Computed values

According to DFT-r2SCAN, orthorhombic Ti$_3$N$_2$ [Immm, orthorhombic] has a rigidity modulus of 133 GPa and an E of 331 GPa.

According to DFT-r2SCAN, Pb6SnO8 [F-43m] has a rigidity modulus of 13 GPa and an E of 34 GPa.

At the r²SCAN+rVV10 level, kawazulite (Bi$_2$Te$_2$Se) shows a rigidity modulus of 18 GPa and an E of 46 GPa.

According to r²SCAN+D4, monoclinic AsSe$_2$ [C2/m, monoclinic] has a rigidity modulus of 12 GPa and an E of 30 GPa.

At the DFT-r2SCAN level, TaVW [Imma] shows a rigidity modulus of 103 GPa and an E of 271 GPa.

At the DFT-r2SCAN level, InLiGe$_2$O$_6$ pyroxene shows a rigidity modulus of 49 GPa and an E of 124 GPa.

According to r²SCAN+U, CaTiMo(PO4)3 [R3c] has a rigidity modulus of 52 GPa and an E of 138 GPa.

At the DFT-r2SCAN level, purple gold (AuAl$_2$) shows a rigidity modulus of 45 GPa and an E of 119 GPa.

According to r²SCAN+rVV10, monoclinic K$_3$GeTe$_3$ [C2/c, monoclinic] has a rigidity modulus of 10 GPa and an E of 24 GPa.

At the r²SCAN+rVV10 level, trigonal Bi$_3$AgTe$_5$ [P3m1, trigonal] shows a rigidity modulus of 15 GPa and an E of 39 GPa.

At the r²SCAN+rVV10 level, orthorhombic In$_3$Ni [Pnma, orthorhombic] shows a rigidity modulus of 34 GPa and an E of 89 GPa.

According to DFT-r2SCAN, monoclinic Pt$_2$Mg$_3$Ba [C2/m, monoclinic] has a rigidity modulus of 24 GPa and an E of 64 GPa.

According to r²SCAN+U, Mg8V5O16 [P-1] has a rigidity modulus of 101 GPa and an E of 247 GPa.

According to DFT-r2SCAN, NaCu9Si3 [C2/m] has a rigidity modulus of 54 GPa and an E of 143 GPa.

According to r²SCAN+U+rVV10, triclinic Mn$_7$As$_{10}$O$_{18}$Br$_8$ [P-1, triclinic] has a rigidity modulus of 10 GPa and an E of 27 GPa.

According to DFT-r2SCAN, monoclinic Al$_2$Sc$_4$O$_9$ [P2$_1$/c, monoclinic] has a rigidity modulus of 70 GPa and an E of 183 GPa.

According to r²SCAN+rVV10, triclinic Al$_4$AuCu$_3$Te$_8$ [P1, triclinic] has a rigidity modulus of 25 GPa and an E of 66 GPa.

According to DFT-r2SCAN, trigonal AlGeTe$_3$ [P-31m, trigonal] has a rigidity modulus of 13 GPa and an E of 31 GPa.

According to DFT-r2SCAN, Mg2HgCdSe4 [I-42m] has a rigidity modulus of 16 GPa and an E of 43 GPa.

At the DFT-r2SCAN level, hexagonal Pt$_3$BaLi$_2$ [P6/mmm, hexagonal] shows a rigidity modulus of 42 GPa and an E of 109 GPa.

At the DFT-r2SCAN level, ZrSi2O6 [C2/c] shows a rigidity modulus of 57 GPa and an E of 144 GPa.

According to DFT-r2SCAN, L10 CdPt has a rigidity modulus of 53 GPa and an E of 144 GPa.

At the r²SCAN+rVV10 level, trigonal YCa$_2$Se$_3$ [P-3m1, trigonal] shows a rigidity modulus of 42 GPa and an E of 103 GPa.

According to DFT-r2SCAN, orthorhombic CdCuZr [Cmcm, orthorhombic] has a rigidity modulus of 41 GPa and an E of 107 GPa.

According to DFT-r2SCAN, Sc3MgC [Pm-3m] has a rigidity modulus of 66 GPa and an E of 158 GPa.

According to DFT-r2SCAN, Hf3NbCo8 [R3m] has a rigidity modulus of 87 GPa and an E of 227 GPa.

At the DFT-r2SCAN level, rhombohedral Sn$_2$MnZnO$_6$ [R3, rhombohedral] shows a rigidity modulus of 52 GPa and an E of 140 GPa.

According to DFT-r2SCAN, tetragonal IrLaAs [I4$_1$md, tetragonal] has a rigidity modulus of 36 GPa and an E of 98 GPa.

At the DFT-r2SCAN level, monoclinic Ir$_6$Th$_2$La$_2$O$_{19}$ [C2, monoclinic] shows a rigidity modulus of 66 GPa and an E of 173 GPa.

At the DFT-r2SCAN level, orthorhombic Sn$_4$Cu$_4$Nd$_3$ [Immm, orthorhombic] shows a rigidity modulus of 54 GPa and an E of 133 GPa.

According to r²SCAN+U+rVV10, Li2FeCl4 [Imma] has a rigidity modulus of 14 GPa and an E of 38 GPa.

According to DFT-PBEsol, Nb5Te4 [I4/m] has a rigidity modulus of 49 GPa and an E of 126 GPa.